Simulation summary

We ran rev-vdW-DF2 on the reaction Ni(CH2CHCH2)(Cp)* → Ni(CH2CHCH2)* + (Cp)* on Ni/Si-terminated NiSi(111) (remark: DFT didn't follow the whole path) and found that its nickel-carbon distance in the activated complex (bond being broken) is 2.12 Å, its ν_imag of the transition state (magnitude, slab frozen) is 106 1/cm, its net Bader charge on the adsorbate in the activated complex is -0.63 e and its ΔE_ZPE‡ for the forward reaction is -0.05 eV.